Simulation summary

DFT (r2SCAN) predicts that ZnGa7Te8 [R3m] has a magnetic moment of 0.00 μB/atom.
LDA predicts that a two-thirds H-terminated, one-third As-terminated Si(111) surface held at −1% strain (remark: counted from the hydrogen-terminated face) has an additional surface stress of 1.18 N/m.
DFT (PBEsol) gives TiN/1.9 nm HfO2/0.7 nm SiO2 (O plane: 3 N, contact plane: 2 Al + 2 Ga) a work of separation (WoS) of 6.14 J/m^2.
DFT (r2SCAN) predicts that the (110) surface of Os2ZrAl [Fm-3m] has a specific surface energy of 2.37 J/m^2.
DFT (r2SCAN) predicts that TaVO2(PO4)2 [P4/n] has a theoretical density of 4.67 g/cc, an energy relative to the most stable decomposition products of 37 meV atom⁻¹ and a crystal binding energy relative to isolated atoms of 6.00 eV/atom.
DFT (r2SCAN) gives AgMg2InTe4 [Pc] a theoretical density of 4.77 g/cc, an energy relative to the most stable decomposition products of 13 meV atom⁻¹ and a crystal binding energy relative to isolated atoms of 2.93 eV/atom.
DFT (r2SCAN) gives Ba2NiP [Amm2] a magnetic moment of 0.00 μB/atom.
DFT (r2SCAN) predicts that the (10-12) LaNiP surface [P6_3/mmc] has an adsorption energy of the undissociated CH4 molecule with the r²SCAN meta-GGA of -0.17 eV and a CH4 dissociated-state energy with the fragments next to each other (r2SCAN meta-GGA) of -0.09 eV.
DFT (r2SCAN) gives Gd2ScO4Cl [I4mm] a maximum local moment m_max of 6.88 μB, a saturation magnetization of 0.00 T and an energy advantage of parallel spin alignment over the best alternative arrangement of -3 meV per magnetic atom.
r2SCAN+U, scaled to measurement gives Ca3Ti2O7 [Cmc2_1] a Mn⁴⁺ ²E emission energy (r2SCAN+U) of 1.76 eV.
r2SCAN+rVV10 gives NaScZrTe4 [R3m] a layer exfoliation energy of 26.9 meV Å⁻² and an exfoliation energy per unit area without the van der Waals term of 11.6 meV Å⁻².
DFT (r2SCAN) gives BaHgF4 [C2/m] a theoretical density of 6.63 g/cc and a crystal binding energy relative to isolated atoms of 3.86 eV/atom.
DFT (r2SCAN) gives antiperovskite Sc3InN [Pm-3m] a magnetic moment of 0.00 μB/atom.
r2SCAN+rVV10 gives the (101) Zr11Te8 surface [P2/m] a specific surface energy of 0.89 J/m^2.
PBE-D3 gives Zn-based ZIF bearing Br at ring positions 2, 4 and 5 a bulk modulus under uniform strain of 11.4 GPa, an ε(0) of 2.70 and a D_i of 9.49 Å.
optB88-vdW predicts that BSe [R3m] has a sliding barrier ΔE_slide of 0.95 meV Å⁻² and an interlayer slip barrier (harder-to-shear interface if there are two) of 0.95 meV Å⁻².
DFT (r2SCAN) predicts that CsAgCu2S2 [C2/m] has a magnetic moment of 0.00 μB/atom.
HSE (33% exact exchange) defect energies in mass action gives AlAs with 42% GaAs, doped with 10^17.7 cm⁻³ Be, grown at 590 °C with anion share 0.7 a log₁₀(p/cm⁻³) of 17.61 and a dopant chemical potential relative to saturation of -0.317 eV.
r2SCAN+rVV10 predicts that NiHf2S6 [P-3m1] has a theoretical density of 5.53 g/cc, an energy relative to the most stable decomposition products of 86 meV atom⁻¹ and a crystal binding energy relative to isolated atoms of 5.35 eV/atom.
DFT (r2SCAN) predicts that the (01-12) surface of LaAuO2 [R-3m] has a valence band maximum below the vacuum level of 4.82 eV.
DFT (r2SCAN) gives the (001) BaPd2Si surface [Pmmn] a work function Φ of 1.56 eV.
DFT (r2SCAN) gives MoIrPd [P2/m] a formation energy of -0.21 eV/atom.
r2SCAN+U predicts that NaVTeO6 [P-421m] has a formation energy of -1.73 eV/atom.
r2SCAN+rVV10 gives BaAl2O(BO3)2 [R32] a theoretical density of 3.05 g/cc, an energy relative to the most stable decomposition products of 42 meV atom⁻¹ and a crystal binding energy relative to isolated atoms of 6.60 eV/atom.